Simulation summary

r2SCAN meta-GGA predicts that In₃GaAlPAs₄ (No. 8) has a ΔEf of -0.44 eV atom⁻¹.